Simulation summary

(110) Ca2La3Ir2 surface (C2/m), 3.7 Å thick by r²SCAN → average nearest-neighbor distance 2.734 Å, z_max − z_min of the slab's atomic positions 3.247 Å, minimum nearest-neighbour distance 2.692 Å
(100) Ag2AuVS4 surface (I-42m), 8.3 Å thick by GGA-PBEsol → average nearest-neighbor distance 2.257 Å, z_max − z_min of the slab's atomic positions 8.533 Å, minimum nearest-neighbour distance 2.105 Å
(10-10) Co5Pd surface (P-3m1), 4.4 Å thick by r²SCAN → average nearest-neighbor distance 2.383 Å, z_max − z_min of the slab's atomic positions 3.248 Å, minimum nearest-neighbour distance 2.318 Å
NiCuAl3, (11-20)-oriented slab, thickness ~8 Å, In replacing the outermost Al atoms by GGA-PBEsol → average nearest-neighbor distance 2.447 Å, z_max − z_min of the atomic positions 7.953 Å, first-neighbor distance from a substitutional site to the film's host atoms 2.546 Å
(001) PtCu surface (I41/amd), 3.8 Å thick by r²SCAN → average nearest-neighbor distance 2.625 Å, z_max − z_min of the slab's atomic positions 1.841 Å, minimum nearest-neighbour distance 2.621 Å
(100) TaZn8 surface (I4/mmm), 4.1 Å thick by r²SCAN → average nearest-neighbor distance 2.639 Å, z_max − z_min of the slab's atomic positions 2.745 Å, minimum nearest-neighbour distance 2.609 Å
(101) Nb4GaSb2 surface (I4/mcm), 8.9 Å thick by r²SCAN → average nearest-neighbor distance 2.673 Å, z_max − z_min of the slab's atomic positions 7.878 Å, minimum nearest-neighbour distance 2.532 Å
Mn2Co4Ga2C, (101)-oriented slab, ~8 Å thick, indexed on the ordered crystal's axes, outermost Co replaced by Fe by GGA-PBEsol → average nearest-neighbor distance 2.031 Å, z_max − z_min of the atomic positions 6.723 Å, first-neighbor distance from a substitutional site to the film's host atoms 1.878 Å
(110) Ba3Ag2Zn4 surface (C2/m), 8.6 Å thick by r²SCAN → average nearest-neighbor distance 2.836 Å, z_max − z_min of the slab's atomic positions 7.255 Å, minimum nearest-neighbour distance 2.543 Å
(11-20) SrCa2Zn2Ga2 surface (R-3m), 4.5 Å thick by r²SCAN → average nearest-neighbor distance 2.731 Å, z_max − z_min of the slab's atomic positions 3.123 Å, minimum nearest-neighbour distance 2.419 Å
ordered GeSb2S0.5Te3.5 (Pm), ultrathin sheet, 2 ML by r2SCAN+rVV10 → average nearest-neighbor distance 2.879 Å, z_max − z_min of the atomic positions 25.16 Å, average interlayer spacing 14.02 Å
silver(II,III) oxide (Ag3O4) (P21/c), (010)-oriented surface, 13.8 Å thick by r²SCAN → average nearest-neighbor distance 2.021 Å, z_max − z_min of the slab's atomic positions 12.44 Å, minimum nearest-neighbour distance 1.987 Å
ZrMo4, (100)-oriented slab, film thickness ~7 Å, {210}-oriented with respect to the parent cubic axes, Cr in place of the outermost Mo by GGA-PBEsol → average nearest-neighbor distance 2.554 Å, z_max − z_min of the atomic positions 5.317 Å, first-neighbor distance from a substitutional site to the film's host atoms 2.420 Å
(101) Co4Cu surface (I4/m), 8.9 Å thick by r²SCAN → average nearest-neighbor distance 2.382 Å, z_max − z_min of the slab's atomic positions 8.062 Å, minimum nearest-neighbour distance 2.347 Å
(110) ordered Mg0.5Zn0.5Pd surface (P4/mmm), 4.2 Å thick by r²SCAN → average nearest-neighbor distance 2.638 Å, z_max − z_min of the slab's atomic positions 2.342 Å, minimum nearest-neighbour distance 2.602 Å
(11-20) Hg3S2Se surface (P3m1), 8.4 Å thick by r²SCAN → average nearest-neighbor distance 2.510 Å, z_max − z_min of the slab's atomic positions 7.070 Å, minimum nearest-neighbour distance 2.479 Å
FeCoPI (Pmm2), sheet, 2 layers by r2SCAN+rVV10 → average nearest-neighbor distance 2.227 Å, z_max − z_min of the atomic positions 8.108 Å, average interlayer spacing 5.412 Å
(100) ordered PbSnSe0.5Te1.5 surface (C2/m), 21.8 Å thick by r²SCAN → average nearest-neighbor distance 3.027 Å, z_max − z_min of the slab's atomic positions 22.02 Å, minimum nearest-neighbour distance 2.902 Å
(11-20) RhCo3Pt surface (R3m), 7.8 Å thick by r²SCAN → average nearest-neighbor distance 2.413 Å, z_max − z_min of the slab's atomic positions 6.798 Å, minimum nearest-neighbour distance 2.284 Å
CsNaHgTe2 (I-4m2), (100) surface, 11.9 Å film by HSE → average nearest-neighbor distance 3.073 Å, z_max − z_min of the slab's atomic positions 11.68 Å, minimum nearest-neighbour distance 2.760 Å
(010) ScZrGe4 surface (Amm2), 5.7 Å thick by r²SCAN → average nearest-neighbor distance 2.644 Å, z_max − z_min of the slab's atomic positions 3.948 Å, minimum nearest-neighbour distance 2.435 Å
(100) LaRhGa surface (P4/nmm), 8.6 Å thick by r²SCAN → average nearest-neighbor distance 2.631 Å, z_max − z_min of the slab's atomic positions 6.793 Å, minimum nearest-neighbour distance 2.508 Å
(110) Ir4Zn5 surface (I4/mmm), 11.2 Å thick by r²SCAN → average nearest-neighbor distance 2.572 Å, z_max − z_min of the slab's atomic positions 10.01 Å, minimum nearest-neighbour distance 2.488 Å
(010) Cs6AlSb3 surface (P21/m), 6.4 Å thick by r²SCAN → average nearest-neighbor distance 3.270 Å, z_max − z_min of the slab's atomic positions 4.374 Å, minimum nearest-neighbour distance 2.614 Å
NbCuAl (I4mm), (110) surface, 8.1 Å film by r²SCAN → average nearest-neighbor distance 2.543 Å, z_max − z_min of the slab's atomic positions 6.299 Å, minimum nearest-neighbour distance 2.436 Å
(100) SrPdIn4 surface (P21/m), 13.2 Å thick by r²SCAN → average nearest-neighbor distance 2.873 Å, z_max − z_min of the slab's atomic positions 12.04 Å, minimum nearest-neighbour distance 2.650 Å
(010) Y4Co4Ga surface (C2/m), 8.0 Å thick by GGA-PBEsol → average nearest-neighbor distance 2.446 Å, z_max − z_min of the slab's atomic positions 6.132 Å, minimum nearest-neighbour distance 2.221 Å
(10-10) Cs2BiF6 surface (P-3m1), 22.4 Å thick by r²SCAN → average nearest-neighbor distance 2.340 Å, z_max − z_min of the slab's atomic positions 20.32 Å, minimum nearest-neighbour distance 2.111 Å
(010) Mg5Rh6Si surface (Cmmm), 6.4 Å thick by r²SCAN → average nearest-neighbor distance 2.529 Å, z_max − z_min of the slab's atomic positions 4.812 Å, minimum nearest-neighbour distance 2.399 Å
(100) CoGa2 surface (I4/mmm), 4.0 Å thick by r²SCAN → average nearest-neighbor distance 2.355 Å, z_max − z_min of the slab's atomic positions 2.684 Å, minimum nearest-neighbour distance 2.304 Å
(311) L12 ScRh3 surface, 5.8 Å thick by r²SCAN → average nearest-neighbor distance 2.631 Å, z_max − z_min of the slab's atomic positions 4.452 Å, minimum nearest-neighbour distance 2.580 Å
Sc2Au3Ag, (110)-oriented slab, thickness ~12 Å, Li replacing the outermost Ag atoms by GGA-PBEsol → average nearest-neighbor distance 2.794 Å, z_max − z_min of the atomic positions 10.34 Å, first-neighbor distance from a substitutional site to the film's host atoms 2.824 Å